{"formula": "bilayer of MoSiGeN4 (N-Si-N-Mo-N-Ge-N from the bottom) in AbBcBbA AcCbCcA stacking", "case": "sites labeled bottom to top, uppercase for anions and lowercase for cations", "xc": "optB86b-vdW", "remark": "not checked against measurements", "ΔE relative to AbBcBbA BaAcAaB stacking [meV per unit cell]": 80.06, "interlayer spacing d (between the facing atomic planes) [angstrom]": 3.419, "electrostatic potential jump from the vacuum below to the vacuum above [mV]": -1039.6}